DFT results

P2Pt2Sr (space group P4/nmm) by r²SCAN → electric field gradient V_zz at Sr -0.99 ×10²¹ V/m², (V_xx − V_yy)/V_zz at the Sr site 0.00, size of the Sr NMR quadrupolar coupling C_Q 7.31 MHz, maximum strontium nuclear quadrupole resonance (NQR) frequency 1.22 MHz
C24H26N4S2 (space group P-1) by r2SCAN+rVV10 → occupation n_2p per C atom 2.9, centroid of the occupied C 2p PDOS (E_VBM = 0) -5.01 eV, occupation n_1s per H atom 0.7, centroid of the occupied H 1s PDOS (E_VBM = 0) -5.26 eV, occupation n_2p per N atom 3.6, centroid of the occupied N 2p PDOS (E_VBM = 0) -3.72 eV
Ba2Pd4Sn3Zn (space group P-4m2) by r²SCAN → plasma frequency 4.04 eV, rms band velocity at the Fermi level 5.26 ×10⁵ m/s, resistivity–mean free path product (ρλ) 16.8 ×10⁻¹⁶ Ω m², minimum plasma frequency 3.08 eV, maximum Drude plasma frequency 4.44 eV, resistivity scaling figure of merit ρλ for the best axis 13.6 ×10⁻¹⁶ Ω m²
BeCl4Ge (space group Cmcm) by r2SCAN+rVV10 → electron effective mass along [100] 0.29 m0, electron effective mass along c 1.7 m0, electron effective mass along [010] 8.2 m0
NiPdY2 (space group P21/m) by r²SCAN → real part of the dielectric function at 633 nm -2.2, imaginary permittivity ε″ at 633 nm 18
Cu2S (space group P43212) by r²SCAN → Pugh ratio (K/G) 3.19, speed of longitudinal sound waves 4.90 km s⁻¹, shear sound velocity 2.31 km s⁻¹, Debye sound velocity v_D 2.60 km s⁻¹, characteristic Debye temperature Θ 317 K, theoretical minimum κ_L 0.89 W m-1 K-1 [measured: Cu2S (phase not stated): Debye temperature = 145 K]
P4Pd4Y3 (space group Immm) by r²SCAN → elastic constant C44 57.0 GPa, elastic constant C55 60.4 GPa, elastic constant C66 77.6 GPa
GeIn3Pt4Y2 (space group P-4m2) by r²SCAN → 450 nm reflectance 46 %, 550 nm reflectance 51 %, 633 nm reflectance 61 %, 650 nm reflectance 62 %
Cu3Sn4U3 (space group I-43d) by r²SCAN → average volume per atom 22.2 Å3/atom
MgCo5MnO12 (space group P1) by r2SCAN+U+rVV10 → mean Bader basin volume V_Bader of Mg 4.8 Å³, mean Bader basin volume V_Bader of Co 6.9 Å³, mean Bader basin volume V_Bader of Mn 6.7 Å³, mean Bader basin volume V_Bader of O 11.8 Å³
C8H11N3O3S (space group P-1) by r2SCAN+rVV10 → occupation n_2p per C atom 2.8, centroid of the occupied C 2p PDOS (E_VBM = 0) -4.81 eV, occupation n_1s per H atom 0.6, centroid of the occupied H 1s PDOS (E_VBM = 0) -5.30 eV, occupation n_2p per O atom 4.8, centroid of the occupied O 2p PDOS (E_VBM = 0) -2.92 eV
O8P2ScSr (space group C2/m) by r²SCAN → electric field gradient V_zz at Sr 5.75 ×10²¹ V/m², (V_xx − V_yy)/V_zz at the Sr site 0.73, size of the Sr NMR quadrupolar coupling C_Q 42.4 MHz, maximum strontium nuclear quadrupole resonance (NQR) frequency 6.75 MHz, electric field gradient V_zz at Sc -3.72 ×10²¹ V/m², (V_xx − V_yy)/V_zz at the Sc site 0.39
Au3Pd6Sb (space group P21/m) by r²SCAN → occupation n_4d per Pd atom 9.4, band center ε_4d − E_F of occupied Pd states -2.52 eV, occupation n_5d per Au atom 9.7, band center ε_5d − E_F of occupied Au states -3.93 eV, occupation n_5s per Sb atom 1.6, band center ε_5s − E_F of occupied Sb states -10.23 eV
KPdS4U2 (space group Cmcm) by r²SCAN → magnetic moment per atom 0.62 Bohr magnetons per atom
MgRb2Se6Zr2 (space group C2/m) by r2SCAN+rVV10 → Zr–Se nearest-neighbor distance 2.70 angstrom, Mg–Se nearest-neighbor distance 2.74 angstrom, Rb–Se nearest-neighbor distance 3.38 angstrom
LiCaAl3N4 (space group I41/a) by r²SCAN → hydrostatic bulk modulus 131 GPa
FFrO7P2Si (space group P21) by r²SCAN → heat of formation -2.63 eV per atom
MgPdRhY (space group F-43m) by r²SCAN → plasma frequency 4.54 eV, rms band velocity at the Fermi level 5.10 ×10⁵ m/s, resistivity–mean free path product (ρλ) 13.4 ×10⁻¹⁶ Ω m²
C2Nb4Zn (space group Cmcm) by r²SCAN → bulk modulus B_0 219 GPa
RuSc3Si3 (space group C2/m) by r²SCAN → interband imaginary permittivity ε″ at 0.5 eV 56, interband imaginary permittivity ε″ at 0.75 eV 44, interband imaginary permittivity ε″ at 1 eV 28, interband imaginary permittivity ε″ at 1.25 eV 23, interband imaginary permittivity ε″ at 1.5 eV 15, interband imaginary permittivity ε″ at 2 eV 14
PdPt2V (space group P4/mmm) by r²SCAN → unscreened Drude plasma energy 4.40 eV, lowest plasmon excitation energy 22.01 eV, opaque-surface solar absorptance α_sol 35 %, visible light transmittance of a 10 nm film 8 %, width of the hyperbolic region 0.00 eV, avg. Im ε_inter for λ from 800 to 2500 nm 41
CrHgIO6 (space group P312) by r²SCAN → magnetic moment per atom 0.00 Bohr magnetons per atom
beta-lithium stannate by r²SCAN → elastic constant C44 43.2 GPa, elastic constant C55 41.6 GPa, elastic constant C66 83.1 GPa, elastic constant C15 -25.8 GPa, elastic constant C25 30.0 GPa, elastic constant C35 2.0 GPa
Cu6InZn5 (space group Cmmm) by r²SCAN → interband imaginary permittivity ε″ at 0.5 eV 31, interband imaginary permittivity ε″ at 0.75 eV 13, interband imaginary permittivity ε″ at 1 eV 6.6, interband imaginary permittivity ε″ at 1.25 eV 3.0, interband imaginary permittivity ε″ at 1.5 eV 1.6, interband imaginary permittivity ε″ at 2 eV 3.8
BaPd3In5 (space group Cmcm) by r²SCAN → unscreened Drude plasma energy 3.94 eV, lowest bare plasma energy over all polarisations 3.12 eV, lowest plasmon excitation energy 10.99 eV, −ε_1/ε_2 at 633 nm 0.75, opaque-surface solar absorptance α_sol 34 %, visible light transmittance of a 10 nm film 38 %
tau-boride B6Ni21Ta2 by r²SCAN → 450 nm reflectance 52 %, 550 nm reflectance 56 %, 633 nm reflectance 57 %, 650 nm reflectance 56 %
N4Ti4V (space group I4/m) by r²SCAN → maximum ρλ over the transport axes 16.0 ×10⁻¹⁶ Ω m², degree of transport spin polarisation -18 %
K3NaSn2O6 (space group C2/m) by r²SCAN → effective electron mass at 2° to the ab-plane normal 0.47 m0, conduction-band effective mass normal to that direction 0.35 m0
AlGaHgSe2Te2 (space group C2) by r2SCAN+rVV10 → Al–Se nearest-neighbor distance 2.41 angstrom, Ga–Se nearest-neighbor distance 2.43 angstrom, Ga–Te nearest-neighbor distance 2.62 angstrom, Hg–Se nearest-neighbor distance 2.73 angstrom
BiNi5Si (space group P4/mmm) by r²SCAN → total DOS at the Fermi energy calculated with SOC 0.50 per eV per atom
Co2Ga2La (space group I4/mmm) by r²SCAN → mean Bader basin volume V_Bader of La 21.7 Å³, mean Bader basin volume V_Bader of Co 15.7 Å³, mean Bader basin volume V_Bader of Ga 18.0 Å³
RbMnP3O9 (space group R3) by r2SCAN+U → P–O nearest-neighbor distance 1.49 angstrom, Mn–O nearest-neighbor distance 2.16 angstrom, Rb–O nearest-neighbor distance 2.90 angstrom